Compound & Theory & Remark & Density ρ [g/cm3] & Young's modulus [GPa] & Mean coordination of the cations & Average bond distance [Å] & per-atom formation energy [eV/atom] \\
\hline
(SiO$_{2}$)$_{0.802}$(B$_{2}$O$_{3}$)$_{0.13}$(ZrO$_{2}$)$_{0.068}$ glass & r²SCAN+rVV10 & a learned potential made the glass & 2.368 & 54.075 & 3.827 & 1.603 & -2.909 \\